First-principles data

antifluorite Li2Te, conduction electrons; HSE06 with spin–orbit coupling; Seebeck coefficient at 900 K (doping 1e+18 per cm³) -601 μV/K; Seebeck coefficient at 900 K (doping 1e+19 per cm³) -403 μV/K; Seebeck coefficient at 900 K (doping 1e+20 per cm³) -213 μV/K; Seebeck coefficient at 900 K (doping 1e+21 per cm³) -70 μV/K
La3CuGeS7 in P63, holes; r2SCAN with spin–orbit coupling; Seebeck coefficient at 900 K (doping 1e+18 per cm³) 759 μV/K; Seebeck coefficient at 900 K (doping 1e+19 per cm³) 560 μV/K; Seebeck coefficient at 900 K (doping 1e+20 per cm³) 362 μV/K; Seebeck coefficient at 900 K (doping 1e+21 per cm³) 170 μV/K
bowieite (Rh2S3), free holes; HSE06 with spin–orbit coupling; Seebeck coefficient at 900 K (doping 1e+18 per cm³) 592 μV/K; Seebeck coefficient at 900 K (doping 1e+19 per cm³) 445 μV/K; Seebeck coefficient at 900 K (doping 1e+20 per cm³) 264 μV/K; Seebeck coefficient at 900 K (doping 1e+21 per cm³) 142 μV/K
K2ZnF4 in I4/mmm, holes; r2SCAN with spin–orbit coupling; Seebeck coefficient at 900 K (doping 1e+18 per cm³) 765 μV/K; Seebeck coefficient at 900 K (doping 1e+19 per cm³) 567 μV/K; Seebeck coefficient at 900 K (doping 1e+20 per cm³) 372 μV/K; Seebeck coefficient at 900 K (doping 1e+21 per cm³) 201 μV/K
BaSrMgBi2 in Cmc21, electrons; r2SCAN with spin–orbit coupling (remark: The undoped crystal's own electrons and holes change the coefficient by 10 μV/K or more up to 10¹⁹ per cm³ at 600 K and up to 10¹⁹ at 900 K, and the second set's often at heavier doping and lower temperature too. Those values hang on the gap, and on giving electrons and holes the same relaxation time. r2SCAN usually makes a gap too narrow. HSE06 gives these bands a gap of 0.32 eV); Seebeck coefficient at 900 K (doping 1e+18 per cm³) -56 μV/K; Seebeck coefficient at 900 K (doping 1e+19 per cm³) -197 μV/K; Seebeck coefficient at 900 K (doping 1e+20 per cm³) -156 μV/K
Ba3SrSb2O9 in P-1, No. 2, conduction electrons; r2SCAN with spin–orbit coupling; Seebeck coefficient at 900 K (doping 1e+18 per cm³) -531 μV/K; Seebeck coefficient at 900 K (doping 1e+19 per cm³) -335 μV/K; Seebeck coefficient at 900 K (doping 1e+20 per cm³) -150 μV/K
K2PdBr4 in P4/mmm, electrons; r2SCAN with spin–orbit coupling; Seebeck coefficient at 900 K (doping 1e+18 per cm³) -662 μV/K; Seebeck coefficient at 900 K (doping 1e+19 per cm³) -471 μV/K; Seebeck coefficient at 900 K (doping 1e+20 per cm³) -276 μV/K; Seebeck coefficient at 900 K (doping 1e+21 per cm³) -97 μV/K
Sr6BiAl(BO3)6 in R-3, No. 148, free holes; r2SCAN with spin–orbit coupling; Seebeck coefficient at 900 K (doping 1e+18 per cm³) 739 μV/K; Seebeck coefficient at 900 K (doping 1e+19 per cm³) 541 μV/K; Seebeck coefficient at 900 K (doping 1e+20 per cm³) 341 μV/K; Seebeck coefficient at 900 K (doping 1e+21 per cm³) 129 μV/K